Computed values

Within r2SCAN meta-GGA, NbBeSi in P-62m is found to have a formation energy of -0.40 eV per atom.
Within r2SCAN, from the optical spectrum, Li2Cd2Zn in P4/m is found to have a plasma energy of the free electrons of 6.72 eV.
BaHBr (barium hydride bromide) in P4/nmm was studied in time-dependent LDA, where its main peak of electron energy loss by TDDFT equals 23.9 eV.
Li2MgGa in F-43m was studied in r2SCAN meta-GGA, where its ratio of the second-greatest to the greatest of the three principal plasma energies equals 1.
Within r2SCAN meta-GGA, pyrite-type zinc diselenide in Pa-3 is found to have a static permittivity behind the polarons of 20.9.
Ru2Ir7C in P3m1 was studied in r2SCAN meta-GGA, where its formation energy equals 0.09 eV per atom.
CaBeSi2 in Cmcm was studied in r2SCAN+rVV10, where its formation energy equals -0.30 eV per atom.
Cs3RhClF5 in Cm was studied in r2SCAN+rVV10, where its energy above competing phases equals 12 meV/atom.
Within r2SCAN, for one domain at 0 K, CsIO3 (cesium iodate) in R3m is found to have a size of the longitudinal piezoelectric coefficient d along c of 14.1 pC/N.
La13Sc11O36 in P-1 was studied in r2SCAN meta-GGA, where its magnetic moment equals 0.00 μB per atom.
Cu3TaPdTe4 in P-42m was studied in HSE06 hybrid DFT, where its calculated least direct gap equals 1.53 eV.
Within r2SCAN+rVV10 with independent particles and HSE06's gap, LiGaCl4 (lithium tetrachlorogallate) in I-4 (gap: HSE06, wavelength: 589, thickness: 500) is found to have a spread of the onset of absorption between polarisations of 0.02 eV, an absorption coefficient at 589 nm of 0.00 per μm, an electronic permittivity by independent particles of 2.80 and a Abbe number of 45.5.